Simulation summary

Q: What does HSE06 on r2SCAN+rVV10 geometries give for a single layer of SnS-type SnSe (ε_armchair = -2%, zigzag axis fixed, relaxed from a polar configuration) (remark: not checked against measurements)?
A: The valence band maximum relative to the vacuum above (at 0.78 of the way from Γ to X) is -4.649 eV and the E_CBM at wave vector 0.80 × ΓY w.r.t. the vacuum above the top surface is -3.095 eV.